Calculated properties

formula, method, remark, adsorption energy relative to the free atom (negative = bound) [eV]
one Cu atom adsorbed on two Mo monolayers grown pseudomorphically on Ta(110), DFT-PBEsol, the same calculation in r2SCAN+rVV10 missed its lab check on metal adatoms; the added element's arrangement is assumed, -3.670
single Cu adatom on bare rutile TiO2(110), r2SCAN+rVV10, this method missed its lab check on metal adatoms; may depend on the cell and k-mesh; depends on the slab's thickness, -2.102
single Co adatom on Ru(0001) covered by one pseudomorphic W layer, r2SCAN+rVV10, this method missed its lab check on metal adatoms; functionals disagree on its spin; the added element's arrangement is assumed, -4.692
single H atom adsorbed on monolayer MoS2, rev-vdW-DF2, not checked against measurements, -0.797
"Cu/Ni(2 ML)/Cu(100) with the overlayer pseudomorphic, single adatom", r2SCAN+rVV10, this method missed its lab check on metal adatoms; the added element's arrangement is assumed, -3.762
single Mo adatom on W(110) covered by one pseudomorphic Ag layer, RPBE, the same calculation in r2SCAN+rVV10 missed its lab check on metal adatoms; the clean slab's structure differs between functionals; the added element's arrangement is assumed, -1.745
single Ir adatom on Mo(110)-(2×1)-O with 0.5 ML of O in threefold hollow sites, r2SCAN+rVV10, "this method missed its lab check on metal adatoms; the adatom is metastable, as it's lower once it enters or rearranges the surface", -5.814
single copper adatom on Co(0001) whose surface layer is a quarter Pd, r2SCAN+rVV10, this method missed its lab check on metal adatoms; the added element's arrangement is assumed, -3.488
one fluorine atom adsorbed on the bare (001) face of β-phase Mo2N, r2SCAN+rVV10, not checked against measurements; the slab's magnetism may be an artefact, -5.196
"a single S adatom on bare θ-TaN(0001), ending in Ta", rev-vdW-DF2, not checked against measurements, -7.057
"a single Ti adatom on TiN(111), with a full layer of O in the places of the next N", rev-vdW-DF2, the same calculation in r2SCAN+rVV10 missed its lab check on metal adatoms; an idealized termination, -5.959
Au monomer on Pt(111), RPBE, the same calculation in r2SCAN+rVV10 missed its lab check on metal adatoms, -2.314
single Al adatom on Al(111) with 25% of the surface-layer atoms replaced by In, r2SCAN+rVV10, this method missed its lab check on metal adatoms; the added element's arrangement is assumed, -2.995
single Rh adatom on Rh(111) with 25% of the surface-layer atoms replaced by Si, r2SCAN+rVV10, this method missed its lab check on metal adatoms; the slab's magnetism may be an artefact; the added element's arrangement is assumed, -4.913
Ru monomer on Nb(100), RPBE, the same calculation in r2SCAN+rVV10 missed its lab check on metal adatoms, -6.886
a single Mo adatom on Ir(110), r2SCAN+rVV10, this method missed its lab check on metal adatoms; the program warned about an electronic state; the slab's magnetism may be an artefact, -5.900
Mo monomer on bare TaC(100), r2SCAN+rVV10, this method missed its lab check on metal adatoms, -2.941
"single Mo adatom on diamond(111), with one H on each top C atom", rev-vdW-DF2, "the same calculation in r2SCAN+rVV10 missed its lab check on metal adatoms; the adatom is metastable, as it's lower once it enters or rearranges the surface; it has partly or wholly broken a bond of the surface", -0.618
single Mo atom adsorbed on monolayer WSe2, r2SCAN+rVV10, this method missed its lab check on metal adatoms, -0.725
Rh monomer on bare MgO(100), r2SCAN+rVV10, this method missed its lab check on metal adatoms, -1.516
a single H adatom on bare GaN(10-10), DFT-PBEsol, not checked against measurements, -2.921
Mo monomer on bare ZrN(100), RPBE, the same calculation in r2SCAN+rVV10 missed its lab check on metal adatoms; the program warned about an electronic state, -2.370
isolated Ni adatom on H-terminated Si(100)-(2×1) (one H per dimer atom), DFT-PBEsol, "the same calculation in r2SCAN+rVV10 missed its lab check on metal adatoms; the adatom is metastable, as it's lower once it enters or rearranges the surface; it lies within the top layers, so is no ordinary adatom", -5.031